According to DFT-PBEsol, rock salt Al0.67Sc0.33N with Be on 4.17% of the cation sites and O on 4.17% of the anion sites (stress-free, one quasi-random Al30Sc16Be2N46O2 cell) (remark: not checked against measurements) has an a-axis lattice constant of 4.209 angstrom.
At the r²SCAN+rVV10 level, bulk rock-salt TaN (stress-free) (remark: not checked against measurements) shows a lattice constant a of 4.387 Å.
At the hybrid DFT (HSE06) level, wurtzite-structure GaN with 4.17% of its cation sites occupied by Sb (stress-free, one quasi-random Ga46Sb2N48 cell) (remark: not checked against measurements) shows an a-axis lattice constant of 3.201 angstrom and a c-axis lattice constant of 5.224 angstrom.
At the DFT (LDA) level, polar orthorhombic (Pca21) Hf0.5Zr0.5O2 with Sm on 12.5% of the cation sites and compensating vacancies on 3.12% of the O sites (stress-free, one quasi-random Hf14Zr14Sm4O62 cell) (remark: not checked against measurements; the polar phase is strongly distorted) shows an a-axis lattice constant of 5.166 angstrom, a b-axis lattice constant of 5.065 angstrom and a c-axis lattice constant of 5.093 angstrom.
Experimentally, Ag2F (P-3m1) has a = 2.99, c = 5.71 Å (CdI2 type (C6)). According to DFT-PBEsol, silver subfluoride (Ag2F) has a cell parameter a of 2.945 angstrom and a c lattice constant of 5.740 angstrom.
At the DFT (r2SCAN) level, polar o-Hf0.5Zr0.5O2 with 6.25% of the cations replaced by Gd and 1.56% of the O sites left vacant as compensation ((111) film at +3% biaxial strain, one quasi-random Hf15Zr15Gd2O63 cell) (remark: not checked against measurements) shows an a-axis lattice constant of 5.348 angstrom, a b-axis lattice constant of 5.144 angstrom and a c-axis lattice constant of 5.151 angstrom.
At the DFT (r2SCAN) level, h-BN-like Al0.67Sc0.33N with 8.33% Ga substitution on the cation sublattice, layers constrained to be planar (clamped to the wurtzite phase's (0001) plane at -2% biaxial strain, one quasi-random Al28Sc16Ga4N48 cell) (remark: not checked against measurements) shows an a-axis lattice constant of 3.203 angstrom and a c-axis lattice constant of 4.670 angstrom.
At the DFT (LDA) level, wurtzite AlN with B on 16.7% of the cation sites ((0001) film at +3% biaxial strain, one quasi-random Al40B8N48 cell) (remark: not checked against measurements) shows an a-axis lattice constant of 3.092 angstrom and a c-axis lattice constant of 4.716 angstrom.
In the lab, Cu2HfAl (Fm-3m) shows a = 6.172 Å (L2_1 (Heusler)). According to RPBE, L21 Cu2HfAl has a cell parameter a of 6.271 angstrom.
According to DFT-PBEsol, the anatase modification of TiO2 ((001) film strained 50% of the way to the lattice of SrRuO3, space group I41/amd, the ideal anatase cell's axes a ≤ b) (remark: not checked against measurements) has an a-axis lattice constant of 3.835 angstrom, a b-axis length of 3.835 angstrom, a c lattice parameter of 9.321 angstrom and a cell volume per formula unit of 34.27 Å^3.
At the DFT (LDA) level, layered hexagonal (held flat) AlN with In on 16.7% of the cation sites (clamped to the wurtzite phase's (0001) plane at +3% biaxial strain, one quasi-random Al40In8N48 cell) (remark: not checked against measurements) shows an a-axis lattice constant of 3.248 angstrom and a c-axis lattice constant of 4.428 angstrom.
According to DFT-PBEsol, polar orthorhombic (Pca21) Hf0.5Zr0.5O2 with Se on 3.12% of the anion sites (stress-free, one quasi-random Hf16Zr16O62Se2 cell) (remark: not checked against measurements) has an a-axis lattice constant of 5.278 angstrom, a b-axis lattice constant of 5.082 angstrom and a c-axis lattice constant of 5.079 angstrom.
At the DFT (LDA) level, wurtzite GaN with Zn on 6.25% of the cation sites and Mo on 2.08% of the cation sites (stress-free, one quasi-random Ga44Zn3MoN48 cell) (remark: not checked against measurements) shows an a-axis lattice constant of 3.163 angstrom and a c-axis lattice constant of 5.147 angstrom.
At the r²SCAN+rVV10 level, polar orthorhombic (Pca21) ZrO2 with Ce on 12.5% of the cation sites (stress-free, one quasi-random Zr28Ce4O64 cell) shows an a-axis lattice constant of 5.307 angstrom, a b-axis lattice constant of 5.112 angstrom and a c-axis lattice constant of 5.141 angstrom.
According to DFT (LDA), polar orthorhombic Hf0.5Zr0.5O2 (space group Pca2_1) with 9.38% of the cations replaced by Ga and 9.38% by V (stress-free, one quasi-random Hf13Zr13Ga3V3O64 cell) (remark: not checked against measurements) has an a-axis lattice constant of 5.204 angstrom, a b-axis lattice constant of 4.946 angstrom and a c-axis lattice constant of 4.980 angstrom.
According to DFT-PBEsol, perovskite SrTiO3 with 3 Ba for Sr in 4 formula units (lowest arrangement found, (001) film at +1% biaxial strain, space group Pmm2, pseudocubic axes a ≤ b) (remark: not checked against measurements; for one orientation of the dopants) has an a-axis lattice constant of 4.005 angstrom, a b-axis length of 4.005 angstrom, a c lattice parameter of 3.919 angstrom, a cell volume per formula unit of 62.87 Å^3 and a mean bridging-anion bond angle between neighbouring octahedra of 172.5 °.